Computed values

Q: What does r2SCAN give for GeSnSTe (space group P4/mmm) (at p = 2 GPa)?
A: The V/N is 25 Å³/atom.